- Y2Zn3Ge [Fmmm]: r2SCAN meta-GGA electrons per atom (filled shells, Ge 4p) 3.6, band centre from the Fermi level (filled shells, Ge 4p) -2.76 eV
- Ti3NbMn8 [P3m1]: r2SCAN meta-GGA shear modulus 98.2 GPa, Young's modulus 215 GPa, Poisson ratio 0.09, density 6.52 g/cm³, hydrostatic bulk modulus 88.3 GPa, universal anisotropy index 0.02
- Ag3InGa2Se6 [I-4]: r2SCAN+rVV10 shear modulus 13.6 GPa, Young's modulus 37.9 GPa, Poisson ratio 0.39, density 5.71 g/cm³, hydrostatic bulk modulus 56.5 GPa, universal anisotropy index 0.67
- Ca8Pt3Au2 [Cmmm]: r2SCAN meta-GGA permittivity at 633 nm (ε1) -8.7, permittivity at 633 nm (ε2) 9.0
- Ru2GdP2 [I4/mmm]: r2SCAN meta-GGA elastic constant (C11) 340 GPa, elastic constant (C12) 133 GPa, elastic constant (C13) 90.1 GPa, elastic constant (C33) 208 GPa, elastic constant (C44) 95.9 GPa, elastic constant (C66) 158 GPa
- UFeTlSe3 [Cmcm]: r2SCAN+rVV10 resistivity times mean free path along worst axis 284 ×10⁻¹⁶ Ω m², spin polarisation of current -100 %
- Ni2CaSiAs [I4mm]: r2SCAN meta-GGA quadrupole coupling size (Ni) 4.18 MHz, highest NQR line (Ni) 2.15 MHz, field gradient Vzz (Si) 3.99 ×10²¹ V/m², field gradient's asymmetry (Si) 0.00, field gradient Vzz (As) 9.99 ×10²¹ V/m², field gradient's asymmetry (As) 0.00
- Mo6ZrS8 [R-3]: r2SCAN meta-GGA mean electron effective mass 1.20 m_e
- NaRhBi [P4/nmm]: r2SCAN meta-GGA reflectance (450 nm) 38 %, reflectance (550 nm) 44 %, reflectance (633 nm) 45 %, reflectance (650 nm) 46 %
- Ru3Zr2Y [P4/mmm]: r2SCAN meta-GGA states at the Fermi level per eV per atom of its element (Y 4d) 0.23, states at the Fermi level per eV per atom of its element (Zr 4d) 0.20, states at the Fermi level per eV per atom of its element (Ru 4d) 0.24
- C14H18Br2I2N2 [P-1]: HSE06 hybrid DFT theoretical band gap 3.50 eV
- DyTlTe2 [R-3m]: r2SCAN+rVV10 elastic constant (C11) 65.9 GPa, elastic constant (C12) 17.5 GPa, elastic constant (C13) 25.7 GPa, elastic constant (C33) 59.5 GPa, elastic constant (C44) 30.2 GPa, elastic constant (C14) 13.1 GPa
- V2MgCu2O8 [P2_1/c]: r2SCAN+U formation energy -2.02 eV/atom
- SnAg4Sb [P4mm], Sn-119 Mossbauer data: r2SCAN meta-GGA isomer shift against CaSnO3 or SnO2 (Sn) 2.38 mm/s, quadrupole splitting (Sn) 0.64 mm/s, field gradient Vzz (Sn) -7.75 ×10²¹ V/m², field gradient's asymmetry (Sn) 0.01
- CoTlRbBr4 [P2_1/m]: HSE06 hybrid DFT sizes of the largest moments within atomic spheres (Co) 2.59 μB
- Y2Ge2O7 [C2/m]: r2SCAN meta-GGA bulk modulus 132 GPa
- TiPtF6 [C2/m]: r2SCAN+rVV10 mean electron effective mass 2.50 m_e
- Be2Na2F7 [C2/m]: r2SCAN meta-GGA electron mass (at 2° from a) 2.2 m_e
- NiCu2O4 [I4_1/a]: r2SCAN+U electron density of states mass 8.6 m_e, effective density of conduction states at 300 K 6.3e+20 per cm³, distance to the next conduction band of its spin 0.33 eV, hole mass 7.1 m_e, hole density of states mass 11 m_e, effective density of valence states at 300 K 9.4e+20 per cm³
- Al3Ga2CuY3 [P-62m]: r2SCAN meta-GGA mean Bader charge (Y) 1.55 e, mean Bader charge (Cu) -1.73 e, mean Bader charge (Ga) -1.92 e, mean Bader charge (Al) 0.31 e
- PtCa3Ba [Pm-3m]: r2SCAN meta-GGA electrons per atom (filled shells, Ba 5p) 6.0, band centre from the Fermi level (filled shells, Ba 5p) -14.80 eV, electrons per atom (filled shells, Pt 5d) 9.6, band centre from the Fermi level (filled shells, Pt 5d) -3.02 eV
- Pd3Mn2Sb [P-3m1]: r2SCAN + spin-orbit coupling magnetic anisotropy constant 0.0085 MJ/m³, magnetic anisotropy energy 0.0026 meV per magnetic atom, spin magnetisation 0.53 T
- FeAgK2Cl6 [P2_1/c]: r2SCAN+U+rVV10 field gradient Vzz (Fe) -0.50 ×10²¹ V/m², field gradient's asymmetry (Fe) 0.57
- ErTl3I6 [C2]: r2SCAN+rVV10 electron density of states mass 0.58 m_e, effective density of conduction states at 300 K 1.1e+19 per cm³, distance to the next conduction band 0.53 eV, hole mass 0.66 m_e, hole density of states mass 0.68 m_e, effective density of valence states at 300 K 1.4e+19 per cm³